Relaxed structures from a DFT study of P on Ga's site in Ga7AlAs8 (F-43m)

They can include metastable forms and reference structures, such as a clean host or a free molecule. Learned potentials proposed many of the starting structures, and made any amorphous part.

A periodic cell (Al4As32Ga27P, charge -2), relaxed in HSE06:
64
Lattice="0 11.3396 0 -11.3396 0 0 0 0 11.3396" pbc="T T T"
Al -0.01 5.651 0.005
Al -5.689 11.33 0.005
P -0.636 10.704 0.631
As -7.083 1.459 1.384
As -1.424 1.506 1.419
As -9.881 4.257 1.384
As -4.233 4.27 1.402
As -7.07 7.106 1.402
As -1.396 7.107 1.391
As -9.834 9.916 1.419
As -4.233 9.944 1.391
Ga -8.479 0.036 2.824
Ga -2.804 0.041 2.8
Ga -5.646 2.84 2.823
Ga -11.304 2.861 2.824
Ga -8.5 5.694 2.823
Ga -2.812 5.687 2.808
Ga -11.299 8.536 2.8
Ga -5.653 8.528 2.808
As -7.074 4.265 4.234
As -1.405 4.269 4.229
As -4.238 7.102 4.235
As -7.071 9.935 4.229
As -1.395 9.945 4.228
As -9.925 1.414 4.258
As -4.264 1.408 4.26
As -9.932 7.076 4.26
Ga -2.827 2.839 5.641
Ga -8.501 8.513 5.641
Ga -2.811 8.529 5.649
Ga -8.493 2.847 5.665
Al -5.658 5.682 5.654
Ga -0.002 5.653 5.683
Ga -5.687 11.338 5.683
Al -0.009 11.331 5.683
As -7.095 1.423 7.091
As -1.388 1.458 7.079
As -9.917 4.245 7.091
As -4.238 4.265 7.07
As -7.074 7.102 7.07
As -1.404 7.108 7.067
As -4.232 9.936 7.067
As -9.882 9.952 7.079
Ga -2.828 0.036 8.476
Ga -5.668 2.847 8.489
Ga -8.493 5.671 8.488
Ga -2.826 5.694 8.496
Ga -11.303 8.512 8.476
Ga -5.646 8.513 8.496
Ga -8.57 0.108 8.566
Ga -11.232 2.77 8.566
As -1.427 9.913 9.833
As -4.263 1.414 9.922
As -7.096 4.244 9.911
As -1.389 4.257 9.877
As -9.925 7.077 9.922
As -4.266 7.073 9.927
As -7.083 9.951 9.877
As -10.076 1.264 10.072
Ga -8.57 2.769 11.227
Ga -2.83 2.862 11.3
Ga -5.689 5.651 11.337
Ga -8.478 8.51 11.3
Ga -2.808 8.531 11.294

A periodic cell (Al4As32Ga27P, charge +2), relaxed in DD-RSH-CAM:
64
Lattice="0 11.3396 0 -11.3396 0 0 0 0 11.3396" pbc="T T T"
Ga -8.494 2.846 0.046
Ga -5.668 5.671 0.004
Al -0.008 5.665 0.004
Al -5.675 11.332 0.004
Ga -2.845 8.495 0.059
As -7.07 1.417 1.41
As -1.371 1.36 1.367
As -4.236 4.232 1.413
As -9.923 4.27 1.41
As -7.108 7.104 1.412
As -1.423 7.061 1.42
As -4.279 9.916 1.42
As -9.981 9.968 1.367
Ga -8.504 0.056 2.835
Ga -11.283 2.836 2.836
Ga -5.665 2.84 2.836
Ga -8.499 5.675 2.836
Ga -2.85 5.658 2.846
Ga -5.682 8.489 2.846
Ga -0.063 8.495 2.841
Ga -2.845 11.277 2.84
As -4.236 1.417 4.232
As -1.417 4.233 4.233
As -7.083 4.257 4.248
As -9.923 7.103 4.232
As -7.108 9.923 4.233
As -9.931 1.408 4.275
As -4.268 7.072 4.263
As -1.424 9.916 4.275
Ga -8.499 2.841 5.664
Ga -2.841 2.841 5.66
Al -5.678 5.661 5.673
Ga -0.009 5.671 5.665
Ga -8.499 8.498 5.661
Ga -2.85 8.489 5.678
Ga -5.668 11.331 5.665
Al -0.008 11.332 5.67
As -7.097 1.423 7.093
As -1.415 1.417 7.064
As -9.916 4.243 7.092
As -4.253 4.258 7.078
As -7.082 7.086 7.078
As -1.417 7.104 7.105
As -9.923 9.926 7.064
As -4.236 9.923 7.104
Ga -2.84 0.058 8.499
Ga -5.668 2.841 8.495
Ga -0.051 2.845 8.489
Ga -8.499 5.672 8.494
Ga -2.841 5.675 8.496
Ga -11.282 8.501 8.499
Ga -5.665 8.499 8.495
Ga -8.494 11.289 8.489
As -4.279 1.408 9.927
As -7.097 4.244 9.912
As -1.414 4.27 9.918
As -9.932 7.061 9.928
As -4.236 7.104 9.919
As -7.069 9.925 9.919
As -9.967 1.373 9.963
As -1.372 9.967 9.975
P -11.335 0.004 11.329
Ga -2.839 2.836 11.278
Ga -8.505 8.501 11.278

A periodic cell (Al4As32Ga27P), relaxed in DD-RSH-CAM:
64
Lattice="0 11.3396 0 -11.3396 0 0 0 0 11.3396" pbc="T T T"
Ga -8.557 2.783 0.046
Ga -5.699 5.641 0.009
P -0.112 11.228 0.106
As -7.056 1.425 1.42
As -1.415 1.554 1.411
As -9.915 4.285 1.42
As -4.25 4.272 1.42
As -7.067 7.089 1.419
As -1.394 7.118 1.391
As -9.786 9.925 1.411
As -4.222 9.945 1.39
Ga -2.808 0.044 2.802
Ga -5.653 2.849 2.846
Ga -8.49 5.687 2.846
Ga -2.82 5.701 2.816
Ga -11.295 8.533 2.803
Ga -5.639 8.519 2.816
Ga -8.457 0.02 2.856
Ga -11.32 2.883 2.855
As -1.424 4.272 4.247
As -7.068 9.915 4.246
As -1.396 9.945 4.217
As -9.925 1.415 4.253
As -4.263 1.401 4.257
As -7.09 4.249 4.266
As -9.939 7.077 4.257
As -4.255 7.084 4.252
Ga -2.851 2.848 5.648
Ga -8.492 8.489 5.648
Ga -2.82 8.52 5.635
Al 0 0 5.658
Ga -8.513 2.826 5.687
Ga -0.014 5.642 5.694
Al -5.673 5.666 5.67
Ga -5.698 11.325 5.693
As -7.133 1.395 7.129
As -1.423 1.426 7.05
As -9.945 4.206 7.129
As -4.27 4.248 7.087
As -7.092 7.069 7.087
As -1.425 7.088 7.064
As -9.915 9.917 7.051
As -4.251 9.916 7.064
Ga -2.859 0.02 8.451
Ga -5.691 2.826 8.51
Ga -8.515 5.649 8.509
Ga -2.852 5.688 8.487
Ga -11.32 8.48 8.452
Ga -5.653 8.488 8.487
Ga -0.051 2.784 8.553
Ga -8.555 11.289 8.552
As -1.416 9.924 9.781
As -4.256 1.415 9.92
As -7.135 4.206 9.94
As -1.425 4.285 9.912
As -9.925 7.084 9.921
As -4.263 7.078 9.936
As -7.054 9.916 9.912
As -10.053 1.286 10.049
Al -5.663 0.002 11.336
Ga -2.86 2.883 11.316
Al 0.001 5.677 11.335
Ga -8.457 8.48 11.316
Ga -2.807 8.532 11.292

A periodic cell (Al4As32Ga27P, charge -1, net moment 1 μB), relaxed in DD-RSH-CAM:
64
Lattice="0 11.3396 0 -11.3396 0 0 0 0 11.3396" pbc="T T T"
P -0.632 10.708 0.627
As -7.072 1.458 1.368
As -1.441 1.481 1.436
As -9.882 4.268 1.368
As -4.229 4.261 1.399
As -7.079 7.111 1.4
As -1.395 7.106 1.391
As -9.859 9.899 1.436
As -4.234 9.945 1.391
Ga -2.842 0.037 2.837
Ga -8.471 0.051 2.81
Ga -5.654 2.844 2.818
Ga -11.288 2.869 2.81
Ga -8.496 5.686 2.818
Ga -2.813 5.689 2.809
Ga -11.303 8.498 2.837
Ga -5.65 8.527 2.809
As -9.919 1.421 4.25
As -7.069 4.271 4.236
As -1.403 4.261 4.224
As -4.243 7.096 4.239
As -7.079 9.937 4.224
As -1.395 9.944 4.229
As -4.279 1.42 4.274
As -9.92 7.061 4.274
Ga -2.823 2.844 5.649
Ga -8.496 8.517 5.649
Ga -2.813 8.526 5.646
Al 0.001 0.001 5.666
Ga -8.489 2.851 5.659
Ga -0.003 5.647 5.688
Al -5.658 5.682 5.654
Ga -5.692 11.337 5.688
As -7.102 1.425 7.097
As -1.373 1.458 7.068
As -9.914 4.238 7.097
As -4.239 4.271 7.064
As -7.069 7.101 7.064
As -1.403 7.111 7.074
As -4.229 9.936 7.075
As -9.882 9.967 7.068
Ga -2.814 0.051 8.467
Ga -5.663 2.851 8.484
Ga -8.489 5.677 8.485
Ga -2.822 5.686 8.492
Ga -11.289 8.526 8.467
Ga -5.653 8.517 8.492
Ga -8.576 0.11 8.571
Ga -11.23 2.764 8.572
As -4.254 1.421 9.915
As -7.101 4.238 9.909
As -1.373 4.267 9.877
As -9.919 7.086 9.915
As -4.279 7.061 9.916
As -1.441 9.899 9.855
As -7.073 9.966 9.877
As -10.101 1.238 10.098
Ga -8.575 2.764 11.226
Al -5.671 0 11.334
Ga -2.815 2.869 11.285
Ga -5.693 5.647 11.338
Al 0 5.669 11.334
Ga -8.471 8.525 11.285
Ga -2.842 8.498 11.299

A periodic cell (Al4As32Ga27P, charge -2), relaxed in DD-RSH-CAM:
64
Lattice="0 11.3396 0 -11.3396 0 0 0 0 11.3396" pbc="T T T"
Al -0.011 5.649 0.006
Al -5.69 11.329 0.006
P -0.644 10.696 0.639
As -7.079 1.459 1.381
As -1.413 1.505 1.408
As -9.881 4.261 1.381
As -4.231 4.269 1.401
As -7.071 7.108 1.401
As -1.392 7.105 1.387
As -9.834 9.927 1.408
As -4.235 9.948 1.387
Ga -8.478 0.04 2.821
Ga -2.799 0.043 2.794
Ga -5.645 2.84 2.823
Ga -11.3 2.862 2.821
Ga -8.5 5.695 2.823
Ga -2.81 5.688 2.806
Ga -11.297 8.542 2.794
Ga -5.652 8.529 2.806
As -7.071 4.269 4.236
As -1.405 4.268 4.226
As -4.241 7.099 4.238
As -7.072 9.935 4.226
As -1.391 9.949 4.23
As -9.929 1.41 4.262
As -4.263 1.405 4.259
As -9.936 7.077 4.259
Ga -2.827 2.84 5.639
Ga -8.5 8.513 5.639
Ga -2.809 8.531 5.648
Ga -8.492 2.847 5.664
Al -5.659 5.681 5.654
Ga -0.003 5.651 5.685
Ga -5.689 11.337 5.685
Al -0.011 11.329 5.685
As -7.1 1.422 7.097
As -1.385 1.459 7.074
As -9.918 4.24 7.097
As -4.24 4.269 7.067
As -7.071 7.1 7.067
As -1.404 7.11 7.068
As -4.23 9.936 7.068
As -9.881 9.955 7.074
Ga -2.825 0.04 8.475
Ga -5.668 2.847 8.488
Ga -8.493 5.672 8.488
Ga -2.827 5.696 8.495
Ga -11.299 8.515 8.475
Ga -5.644 8.513 8.495
Ga -8.579 0.108 8.575
Ga -11.232 2.761 8.575
As -1.416 9.924 9.834
As -4.267 1.411 9.926
As -7.102 4.238 9.912
As -1.386 4.261 9.877
As -9.929 7.073 9.926
As -4.266 7.074 9.93
As -7.079 9.954 9.877
As -10.1 1.24 10.096
Ga -8.58 2.76 11.226
Ga -2.827 2.863 11.297
Ga -5.691 5.649 11.338
Ga -8.477 8.513 11.297
Ga -2.803 8.536 11.292

A periodic cell (Al4As32Ga27P, charge +1, net moment 1 μB), relaxed in HSE06 with forces of up to 0.11 eV/Å left:
64
Lattice="0 11.3396 0 -11.3396 0 0 0 0 11.3396" pbc="T T T"
Ga -8.513 2.827 0.038
Ga -5.672 5.668 0.003
Ga -2.819 8.521 0.004
P -0.032 11.308 0.028
As -7.058 1.428 1.412
As -1.416 1.485 1.393
As -9.912 4.282 1.412
As -4.238 4.269 1.417
As -7.071 7.102 1.417
As -1.404 7.099 1.404
As -9.855 9.924 1.393
As -4.241 9.935 1.403
Ga -8.477 0.04 2.836
Ga -2.828 -0.001 2.823
Ga -11.3 2.863 2.836
Ga -5.656 2.852 2.833
Ga -8.487 5.684 2.833
Ga -2.827 5.689 2.832
Ga -5.651 8.513 2.832
Ga -0.001 8.512 2.824
As -9.927 1.413 4.25
As -4.245 1.426 4.248
As -7.084 4.256 4.25
As -1.412 4.258 4.231
As -9.914 7.095 4.248
As -7.082 9.928 4.231
As -1.408 9.932 4.235
As -4.253 7.087 4.255
Ga -8.504 2.836 5.658
Ga -2.834 2.856 5.654
Al -5.67 5.671 5.667
Ga -0.007 5.668 5.67
Ga -8.484 8.507 5.654
Ga -2.828 8.512 5.653
Ga -5.672 11.333 5.67
Al -0.002 11.338 5.658
As -7.099 1.424 7.096
As -1.414 1.427 7.058
As -9.916 4.241 7.096
As -4.252 4.261 7.08
As -7.08 7.088 7.081
As -1.409 7.108 7.077
As -9.913 9.926 7.058
As -4.231 9.931 7.077
Ga -2.843 0.049 8.476
Ga -5.668 2.843 8.498
Ga -0.044 2.839 8.5
Ga -8.497 5.672 8.498
Ga -2.834 5.693 8.482
Ga -11.291 8.497 8.476
Ga -5.647 8.506 8.482
Ga -8.501 11.296 8.5
As -4.261 1.419 9.921
As -7.105 4.235 9.92
As -1.425 4.28 9.905
As -9.921 7.08 9.921
As -4.242 7.098 9.918
As -7.059 9.916 9.905
As -1.382 9.958 9.874
As -9.984 1.356 9.966
Ga -2.857 2.874 11.296
Al -0.003 5.672 11.333
Ga -8.466 8.483 11.296
Al -5.667 11.337 11.333

A periodic cell (Al4As32Ga27P, charge +1, net moment 1 μB), relaxed in DD-RSH-CAM:
64
Lattice="0 11.3396 0 -11.3396 0 0 0 0 11.3396" pbc="T T T"
Ga -8.515 2.825 0.036
Ga -5.671 5.668 0.004
Ga -2.816 8.524 0.003
P -0.032 11.309 0.029
As -7.056 1.426 1.408
As -1.406 1.477 1.386
As -9.914 4.284 1.408
As -4.237 4.266 1.417
As -7.074 7.103 1.417
As -1.402 7.097 1.401
As -9.862 9.934 1.386
As -4.243 9.938 1.401
Ga -8.479 0.041 2.833
Ga -2.825 0 2.82
Ga -11.299 2.861 2.833
Ga -5.656 2.851 2.833
Ga -8.489 5.684 2.833
Ga -2.827 5.688 2.832
Ga -5.652 8.513 2.832
Ga 0 8.516 2.82
As -4.244 1.424 4.246
As -1.411 4.256 4.231
As -9.916 7.096 4.246
As -7.083 9.929 4.231
As -1.406 9.934 4.237
As -9.93 1.41 4.253
As -7.081 4.259 4.251
As -4.257 7.083 4.259
Ga -8.504 2.836 5.657
Ga -2.834 2.855 5.653
Al -5.671 5.67 5.668
Ga -0.007 5.668 5.671
Ga -8.485 8.506 5.653
Ga -2.828 8.512 5.653
Ga -5.672 11.333 5.671
Al -0.003 11.337 5.658
As -7.1 1.424 7.097
As -1.41 1.425 7.055
As -9.916 4.24 7.097
As -4.253 4.263 7.078
As -7.077 7.087 7.078
As -1.409 7.11 7.079
As -9.915 9.93 7.055
As -4.23 9.931 7.079
Ga -2.84 0.049 8.478
Ga -5.668 2.843 8.497
Ga -0.043 2.835 8.503
Ga -8.497 5.673 8.497
Ga -2.834 5.693 8.483
Ga -11.292 8.5 8.478
Ga -5.648 8.506 8.483
Ga -8.505 11.297 8.503
As -4.264 1.415 9.925
As -7.106 4.235 9.92
As -1.42 4.283 9.908
As -9.925 7.076 9.925
As -4.24 7.1 9.92
As -7.057 9.92 9.908
As -1.376 9.964 9.879
As -9.991 1.349 9.975
Ga -2.854 2.871 11.295
Al -0.004 5.672 11.334
Ga -8.469 8.486 11.295
Al -5.668 11.336 11.334
